First-principles data

1. Ir$_{3}$Bi$_{7}$O$_{18}$ [Cm]: r²SCAN elastic constant (C11) 152 GPa, elastic constant (C12) 46.3 GPa, elastic constant (C13) 43.1 GPa, elastic constant (C22) 232 GPa, elastic constant (C23) 77.4 GPa, elastic constant (C33) 204 GPa
2. CoP4O12 [P-1]: r2SCAN+U elastic constant (C45) 3.2 GPa, elastic constant (C46) -0.7 GPa, elastic constant (C56) 11.4 GPa
3. BaYMnS4 [P-1]: r²SCAN elastic constant (C11) 55.4 GPa, elastic constant (C12) 26.0 GPa, elastic constant (C13) 25.9 GPa, elastic constant (C22) 83.3 GPa, elastic constant (C23) 24.9 GPa, elastic constant (C33) 97.9 GPa
4. Al$_{2}$CaSb$_{2}$O$_{7}$ [R32]: r²SCAN elastic constant (C11) 140 GPa, elastic constant (C12) 70.6 GPa, elastic constant (C13) 22.5 GPa, elastic constant (C33) 118 GPa, elastic constant (C44) 17.3 GPa, elastic constant (C14) 1.7 GPa
5. Ca$_{3}$SiP$_{4}$ [Pnma]: r²SCAN elastic constant (C44) 22.6 GPa, elastic constant (C55) 24.3 GPa, elastic constant (C66) 46.1 GPa
6. ZnCo$_{5}$Ti$_{4}$ [P4/mmm]: r²SCAN elastic constant (C11) 264 GPa, elastic constant (C12) 112 GPa, elastic constant (C13) 94.2 GPa, elastic constant (C33) 286 GPa, elastic constant (C44) 90.3 GPa, elastic constant (C66) 108 GPa
7. TeO$_{2}$ [C2/c]: r2SCAN+rVV10 elastic constant (C44) 16.4 GPa, elastic constant (C55) 37.4 GPa, elastic constant (C66) 18.4 GPa, elastic constant (C15) 8.1 GPa, elastic constant (C25) -5.7 GPa, elastic constant (C35) -13.2 GPa
8. AgLaSrTe$_{2}$S [Cmcm]: r2SCAN+rVV10 elastic constant (C11) 81.8 GPa, elastic constant (C12) 31.3 GPa, elastic constant (C13) 27.9 GPa, elastic constant (C22) 72.9 GPa, elastic constant (C23) 30.4 GPa, elastic constant (C33) 86.7 GPa
9. BaSi$_{7}$N$_{10}$ [Pc]: r²SCAN elastic constant (C44) 100 GPa, elastic constant (C55) 118 GPa, elastic constant (C66) 118 GPa, elastic constant (C15) -15.1 GPa, elastic constant (C25) -17.6 GPa, elastic constant (C35) -10.0 GPa
10. TaRuRhPd [Pmmm]: r²SCAN elastic constant (C44) 176 GPa, elastic constant (C55) 188 GPa, elastic constant (C66) 199 GPa
11. MnSbSe$_{4}$ [P2/m]: r2SCAN+rVV10 elastic constant (C11) 29.5 GPa, elastic constant (C12) 18.4 GPa, elastic constant (C13) 22.4 GPa, elastic constant (C22) 106 GPa, elastic constant (C23) 28.6 GPa, elastic constant (C33) 113 GPa
12. SnCuPt$_{3}$ [C2/c]: r²SCAN elastic constant (C46) -10.1 GPa